CsCaI2Br in #47, +2% (001) biaxial strain
functional: PBEsol
lattice constant a: 4.560 Å
lattice constant b: 5.658 Å
lattice constant c: 8.146 Å
density: 4.003 g/cm³
mean distance to the nearest neighbour: 3.200 Å
shortest distance from Br to its first shell of neighbours: 2.829 Å
measured: CsCaI2Br (phase not stated): density = 3.9 g/cm³ (single crystal, Eu-doped)